First-principles data

Mo₅W₂ [C2/m], at a pressure of 7.5 GPa by DFT (r2SCAN) -> D(E) averaged from about 0.2 eV below to about 0.2 eV above E_F 0.519 states/eV per atom
CrNiP₂ [P3̄m1] by DFT-PBEsol -> D(E) averaged from about 0.2 eV below to about 0.2 eV above E_F 0.527 states/eV per atom, average Fermi velocity 2.813 10⁵ m/s
bcc Sb by RPBE -> D(E) averaged from about 0.2 eV below to about 0.2 eV above E_F 0.649 states/eV per atom, average Fermi velocity 13.81 10⁵ m/s
Li₂PdSb [F4̄3m] by DFT-PBE -> D(E) averaged from about 0.2 eV below to about 0.2 eV above E_F 0.332 states/eV per atom, average Fermi velocity 7.704 10⁵ m/s
AlFeMnSb [P2₁] by DFT-PBEsol -> D(E) averaged from about 0.2 eV below to about 0.2 eV above E_F 0.827 states/eV per atom, spin polarization P close to the Fermi level -44.77 %, maximum site-projected spin moment 2.612 μB
CGeSi₂ [P4̄m2] by rev-vdW-DF2 -> D(E) averaged from about 0.2 eV below to about 0.2 eV above E_F 0.163 states/eV per atom, average Fermi velocity 4.500 10⁵ m/s
MoReS4, sheet, +1.6% biaxial strain in its plane by optB88-vdW -> D(E) averaged from about 0.2 eV below to about 0.2 eV above E_F 0.588 states/eV per atom
NaGaSSe, sheet, on the lattice of InGaSSe by BLYP -> D(E) averaged from about 0.2 eV below to about 0.2 eV above E_F 1.511 states/eV per atom
Cd₅Ga₃ [Pmmm], +3% isotropic strain within the (010) plane by PW91 -> D(E) averaged from about 0.2 eV below to about 0.2 eV above E_F 0.353 states/eV per atom
PdSn [P63/mmc] by DFT-PBEsol -> D(E) averaged from about 0.2 eV below to about 0.2 eV above E_F 0.467 states/eV per atom, average Fermi velocity 8.106 10⁵ m/s
Pd4GeSi3 [R3] by TPSS -> D(E) averaged from about 0.2 eV below to about 0.2 eV above E_F 0.292 states/eV per atom
rutile IrO₂, +1.5% isotropic strain within the (001) plane by DFT-PBEsol -> D(E) averaged from about 0.2 eV below to about 0.2 eV above E_F 0.499 states/eV per atom, total energy per atom referenced to zero strain 6.362 meV per atom, direction-averaged in-plane stress σ_ip (positive for tension) 6.562 GPa
L12 PdCu3 [Pm-3m], -4.5% biaxial strain in the (001) plane by DFT-PBEsol -> D(E) averaged from about 0.2 eV below to about 0.2 eV above E_F 0.349 states/eV per atom, average Fermi velocity 7.123 10⁵ m/s, total energy per atom referenced to zero strain 35.01 meV per atom, direction-averaged in-plane stress σ_ip (positive for tension) -11.02 GPa
D022 Al₃Mo by rev-vdW-DF2 -> D(E) averaged from about 0.2 eV below to about 0.2 eV above E_F 0.779 states/eV per atom, average Fermi velocity 3.051 10⁵ m/s
Ni2GeSi [P21/m], -1.2% uniaxial strain along [100] by DFT-PBE -> D(E) averaged from about 0.2 eV below to about 0.2 eV above E_F 0.289 states/eV per atom
Ni₅Pd₃ [P2/m] by DFT (LDA) -> D(E) averaged from about 0.2 eV below to about 0.2 eV above E_F 1.686 states/eV per atom, spin polarization P close to the Fermi level -71.27 %, maximum site-projected spin moment 0.771 μB
MoNb [Cmmm] by PW91 -> D(E) averaged from about 0.2 eV below to about 0.2 eV above E_F 0.638 states/eV per atom, average Fermi velocity 7.563 10⁵ m/s, relative energy E_rel (reference: R3̄m structure) -328.5 meV per atom
S₅Ta₃Te, two-dimensional crystal, biaxial in-plane strain ε = +2% by DFT (LDA) (remark: doubtful) -> D(E) averaged from about 0.2 eV below to about 0.2 eV above E_F 0.348 states/eV per atom
HfO₆RuSr₂ [P4/mmm], at a pressure of 8 GPa by LAK (remark: doubtful) -> D(E) averaged from about 0.2 eV below to about 0.2 eV above E_F 0.184 states/eV per atom, spin polarization P close to the Fermi level -90.35 %, maximum site-projected spin moment 1.470 μB
NbTe₄W, two-dimensional crystal by DFT-PBEsol -> D(E) averaged from about 0.2 eV below to about 0.2 eV above E_F 0.672 states/eV per atom, average in-plane Young's modulus of the sheet 58.85 N/m
GePd₃Si₃Zr [Pm] by DFT (r2SCAN) -> D(E) averaged from about 0.2 eV below to about 0.2 eV above E_F 0.358 states/eV per atom
AlAsGaN [P3m1], -2.4% equibiaxial strain in (0001), other strain components zero by DFT-PBEsol -> D(E) averaged from about 0.2 eV below to about 0.2 eV above E_F 0.152 states/eV per atom, total energy per atom referenced to zero strain 14.31 meV per atom, direction-averaged in-plane stress σ_ip (positive for tension) -5.761 GPa
Mn₂Sb [P4/nmm] by DFT (LDA) (remark: not the ground state) -> D(E) averaged from about 0.2 eV below to about 0.2 eV above E_F 0.882 states/eV per atom, spin polarization P close to the Fermi level -37.92 %, maximum site-projected spin moment 3.273 μB; vs observed: ordered moment = 2.13 μB (Cu2Sb type, for Mn, M(I) site)
cubic H₃Y, +1.2% isotropic strain within the (001) plane by DFT-PBEsol -> D(E) averaged from about 0.2 eV below to about 0.2 eV above E_F 0.083 states/eV per atom, total energy per atom referenced to zero strain -0.039 meV per atom, direction-averaged in-plane stress σ_ip (positive for tension) 0.313 GPa